Calculated properties

## CoReF6 (R-3, No. 148)
r²SCAN+U shifted to the HSE06 gap results
refractive index at long wavelengths: 1.61
electronic permittivity: 2.58
refractive index at 589 nm: 1.63
birefringence at long wavelengths: 0.008
birefringence at 589 nm: 0.010
Abbe number: 45

## SrMgGe2O6 (C2/c, No. 15)
r²SCAN shifted to the HSE06 gap results
refractive index at long wavelengths: 1.67
electronic permittivity: 2.78
refractive index at 589 nm: 1.69
birefringence at long wavelengths: 0.037
birefringence at 589 nm: 0.038
Abbe number: 48

## K2TbPuTe4 (P2/m, No. 10)
r²SCAN+rVV10 shifted to the HSE06 gap results
refractive index at long wavelengths: 2.43
electronic permittivity: 5.91
refractive index at 589 nm: 2.75
birefringence at long wavelengths: 0.214
birefringence at 589 nm: 0.502
onset of direct absorption at 1 per μm: 2.02 eV

## ordered In0.75Ga0.25P (P-43m, No. 215)
r²SCAN shifted to the HSE06 gap results
refractive index at long wavelengths: 3.03
electronic permittivity: 9.15
refractive index at 589 nm: 3.43
onset of direct absorption at 1 per μm: 1.62 eV
calculated onset above band gap: 0.04 eV
onset of direct absorption at 10 per μm: 2.71 eV

## Na2Ca3NpS6 (C2/m, No. 12)
r²SCAN shifted to the HSE06 gap results
refractive index at long wavelengths: 2.15
electronic permittivity: 4.63
refractive index at 589 nm: 2.24
birefringence at long wavelengths: 0.055
birefringence at 589 nm: 0.072
Abbe number: 15

## Cs2ThW3O12 (R-3m, No. 166)
r²SCAN shifted to the HSE06 gap + spin-orbit coupling results
refractive index at long wavelengths: 2.11
electronic permittivity: 4.46
refractive index at 589 nm: 2.20
birefringence at long wavelengths: 0.056
birefringence at 589 nm: 0.057
Abbe number: 17

## Li4BiCuO6 (C2, No. 5)
r²SCAN shifted to the HSE06 gap results
refractive index at long wavelengths: 2.15
electronic permittivity: 4.64
refractive index at 589 nm: 2.30
birefringence at long wavelengths: 0.091
birefringence at 589 nm: 0.108
Abbe number: 8.8

## Rb3TlI4 (I4/mmm)
r²SCAN+rVV10 shifted to the HSE06 gap results
refractive index at long wavelengths: 1.86
electronic permittivity: 3.46
refractive index at 589 nm: 1.93
birefringence at long wavelengths: 0.011
birefringence at 589 nm: 0.022
Abbe number: 16

## (NH4)2Nd2(CO3)(C2O4)3·2H2O (P-1, No. 2)
r²SCAN+rVV10 shifted to the HSE06 gap results
refractive index at long wavelengths: 1.63
electronic permittivity: 2.67
refractive index at 589 nm: 1.65
birefringence at long wavelengths: 0.082
birefringence at 589 nm: 0.088
Abbe number: 53

## BaNd2ZnS5 (I4/mcm, No. 140)
r²SCAN shifted to the HSE06 gap results
refractive index at long wavelengths: 2.49
electronic permittivity: 6.22
refractive index at 589 nm: 2.64
birefringence at long wavelengths: 0.027
birefringence at 589 nm: 0.041
onset of direct absorption at 1 per μm: 3.12 eV

## BaCaCrF7 (P2/c)
r²SCAN+U shifted to the HSE06 gap results
refractive index at long wavelengths: 1.53
electronic permittivity: 2.33
refractive index at 589 nm: 1.54
birefringence at long wavelengths: 0.015
birefringence at 589 nm: 0.015
Abbe number: 84

## CaCe(BO3)2 (R-3)
r²SCAN shifted to the HSE06 gap results
refractive index at long wavelengths: 1.86
electronic permittivity: 3.46
refractive index at 589 nm: 1.92
birefringence at long wavelengths: 0.103
birefringence at 589 nm: 0.120
Abbe number: 19

## ordered Sr0.5Ca0.5O2 (C2/m, No. 12)
r²SCAN shifted to the HSE06 gap results
refractive index at long wavelengths: 1.73
electronic permittivity: 2.98
refractive index at 589 nm: 1.75
birefringence at long wavelengths: 0.187
birefringence at 589 nm: 0.196
Abbe number: 49

## K3Mg2MnF9 (P-3m1, No. 164)
r²SCAN+U shifted to the HSE06 gap results
refractive index at long wavelengths: 1.43
electronic permittivity: 2.05
refractive index at 589 nm: 1.44
birefringence at long wavelengths: 0.000
birefringence at 589 nm: 0.000
Abbe number: 110

## CaZnCl4 (I41/a)
r²SCAN shifted to the HSE06 gap results
refractive index at long wavelengths: 1.78
electronic permittivity: 3.19
refractive index at 589 nm: 1.81
birefringence at long wavelengths: 0.025
birefringence at 589 nm: 0.027
Abbe number: 42

## CrW2TeO12 (P1, No. 1)
r²SCAN shifted to the HSE06 gap results
refractive index at long wavelengths: 2.32
electronic permittivity: 5.41
refractive index at 589 nm: 2.45
birefringence at long wavelengths: 0.167
birefringence at 589 nm: 0.208
Abbe number: 13

## KGe(CO3)(PO4) (P21)
r²SCAN shifted to the HSE06 gap results
refractive index at long wavelengths: 1.59
electronic permittivity: 2.54
refractive index at 589 nm: 1.60
birefringence at long wavelengths: 0.103
birefringence at 589 nm: 0.107
Abbe number: 73

## LiLaZn2H8 (P-3)
r²SCAN shifted to the HSE06 gap results
refractive index at long wavelengths: 2.14
electronic permittivity: 4.56
refractive index at 589 nm: 2.25
birefringence at long wavelengths: 0.052
birefringence at 589 nm: 0.083
Abbe number: 13

## Zn4MnTe5 (Cm, No. 8)
r²SCAN+rVV10 shifted to the HSE06 gap results
refractive index at long wavelengths: 2.69
electronic permittivity: 7.26
refractive index at 589 nm: 2.96
birefringence at long wavelengths: 0.010
birefringence at 589 nm: 0.017
onset of direct absorption at 1 per μm: 2.53 eV

## CeBr2Cl2 (P2/c)
r²SCAN+rVV10 shifted to the HSE06 gap results
refractive index at long wavelengths: 2.07
electronic permittivity: 4.30
refractive index at 589 nm: 2.46
birefringence at long wavelengths: 0.290
birefringence at 589 nm: 0.571
onset of direct absorption at 1 per μm: 2.24 eV

## RbKThCl6 (P-31c, No. 163)
r²SCAN+rVV10 shifted to the HSE06 gap results
refractive index at long wavelengths: 1.59
electronic permittivity: 2.52
refractive index at 589 nm: 1.60
birefringence at long wavelengths: 0.015
birefringence at 589 nm: 0.016
Abbe number: 47

## TlYI4 (C2/m, No. 12)
r²SCAN+rVV10 shifted to the HSE06 gap results
refractive index at long wavelengths: 2.15
electronic permittivity: 4.64
refractive index at 589 nm: 2.27
birefringence at long wavelengths: 0.129
birefringence at 589 nm: 0.172
onset of direct absorption at 1 per μm: 3.08 eV

## Bi2(SO4)3 (C2/c, No. 15)
r²SCAN shifted to the HSE06 gap + spin-orbit coupling results
refractive index at long wavelengths: 1.79
electronic permittivity: 3.20
refractive index at 589 nm: 1.83
birefringence at long wavelengths: 0.024
birefringence at 589 nm: 0.027
Abbe number: 30

## RbTl2HCl4 (Fmm2, No. 42)
r²SCAN+rVV10 shifted to the HSE06 gap results
refractive index at long wavelengths: 1.82
electronic permittivity: 3.31
refractive index at 589 nm: 1.88
birefringence at long wavelengths: 0.171
birefringence at 589 nm: 0.198
Abbe number: 19